tetragonal Cu4Nb5Ge4 [I4/m] / r²SCAN / Ge 4p orbital occupancy per atom: 3.1 / band center ε_4p − E_F of occupied Ge states: -3.85 eV
monoclinic PaCoPbO5 [C2/c] / r²SCAN+U / magnetization M: 0.00 μB/atom
NaAgS5 [P2/c] / r²SCAN+rVV10 / electron effective mass in a direction tilted 5 degrees from the perpendicular to the ab plane: 0.36 m₀ / electron m* (∥ b): 0.84 m₀ / effective mass of electrons at an angle of 5° to the crystallographic a axis: 1.4 m₀
monoclinic GaNiZnO4 [C2/c] / r²SCAN+U / energy offset ΔE to the next same-spin valence band: 0.82 eV
Ta6NbW2 [C2/m] / r²SCAN / ρλ product along the least favorable axis: 10.9 ×10⁻¹⁶ Ω m²
triclinic C13H14N2O6S [P-1] / r²SCAN+rVV10 / V/N: 8.8 Å3/atom
tetragonal InIr4Ti3 [P4/mmm] / r²SCAN / Ti 3d orbital occupancy per atom: 2.8 / band center ε_3d − E_F of occupied Ti states: -2.95 eV / Ir 5d orbital occupancy per atom: 8.0 / band center ε_5d − E_F of occupied Ir states: -3.41 eV / In 5s orbital occupancy per atom: 1.2 / band center ε_5s − E_F of occupied In states: -7.25 eV
Na3Ce3PaS8 [R-3m] / r²SCAN+rVV10 / Ce 5d orbital occupancy per atom: 1.7 / Ce 4f orbital occupancy per atom: 1.2 / VBM-referenced center of mass of the occupied Ce 4f partial DOS: -0.65 eV / Pa 6d orbital occupancy per atom: 2.4 / Pa 5f orbital occupancy per atom: 1.8 / VBM-referenced center of mass of the occupied Pa 5f partial DOS: -1.40 eV
orthorhombic SnCoAs [Pmn2_1] / r²SCAN / average net Bader charge per Co atom: -0.09 e / average net Bader charge per Sn atom: 0.38 e / average net Bader charge per As atom: -0.29 e
orthorhombic GaCuMg [Pnma] / r²SCAN / optical absorption per unit volume of a small spherical particle in water between 400 and 700 nm: 12 μm²/μm³ / optical absorption per unit volume of a small spherical particle in water between 700 and 1350 nm: 3.1 μm²/μm³
orthorhombic Au7Cu5Mg [Imm2] / r²SCAN / density of states at the Fermi energy: 0.28 per eV per atom
tetragonal CaSrF4 [P4/mmm] / r²SCAN / electron DOS mass m_de: 0.59 m₀ / N_C (300 K): 1.1e+19 per cm³ / energy separation between the two lowest conduction bands: 1.18 eV / hole effective mass: 3.0 m₀ / m_h* (DOS): 5.4 m₀ / effective density of states for holes at room temperature: 3.1e+20 per cm³
tetragonal Y2GeS [I4_1/amd] / HSE06 / calculated energy gap: 0.00 eV
tetragonal Zn3NiY4 [P4/mmm] / r²SCAN / average interband contribution to Im(ε) in the 800–2500 nm range: 27
hexagonal Al3PdBa2 [P6_3/mmc] / r²SCAN / absolute value of eQV_zz/h at the palladium nucleus: 82.9 MHz / highest pure quadrupole resonance frequency of palladium: 24.9 MHz / aluminum electric field gradient (V_zz): -1.16 ×10²¹ V/m² / η of the EFG at Al: 0.40 / absolute value of eQV_zz/h at the aluminum nucleus: 4.11 MHz / highest pure quadrupole resonance frequency of aluminum: 1.20 MHz
orthorhombic AuNiY2 [Amm2] / r²SCAN / mean Y Bader volume: 16.6 Å^3 / mean Ni Bader volume: 24.8 Å^3 / mean Au Bader volume: 30.3 Å^3
C12H12N2O2S [P-1] / r²SCAN+rVV10 / m_e*: 3.90 m₀
orthorhombic Rb2CsBO3 [Pmmn] / HSE06 / calculated energy gap: 3.98 eV
hexagonal Mn6ZrSi6 [P6/mmm] / r²SCAN / Zr 4d orbital occupancy per atom: 3.3 / band center ε_4d − E_F of occupied Zr states: -2.95 eV / Mn 3d orbital occupancy per atom: 5.9 / band center ε_3d − E_F of occupied Mn states: -2.28 eV / Si 3p orbital occupancy per atom: 2.9 / band center ε_3p − E_F of occupied Si states: -4.01 eV
NiPt4Au [P4/mmm] / r²SCAN / density of states at the Fermi energy: 0.65 per eV per atom
tetragonal Sn3Pd12Si [P4/mmm] / r²SCAN / formation energy from the elements: -0.47 eV atom⁻¹
hexagonal CoRbH3 [P6_3/mmc] / r²SCAN / average net Bader charge per Rb atom: 0.80 e / average net Bader charge per Co atom: 0.47 e / average net Bader charge per H atom: -0.42 e
trigonal PuFr2Br6 [P-3m1] / r²SCAN+rVV10 / abs(m_spin) on Pu (SOC): 3.81 Bohr magnetons
trigonal CdKSbCl6 [P312] / r²SCAN+rVV10 shifted to the HSE06 gap / direct-transition absorption onset at α = 1 × 10⁴ cm⁻¹: 4.28 eV / calculated excess of the optical onset over the energy gap: 0.00 eV / direct-transition absorption onset at α = 10 × 10⁴ cm⁻¹: 4.37 eV / α_dir(589 nm): 0.00 per μm / η_max of an ideal 0.5 μm thick solar cell (direct transitions only): 0.0 %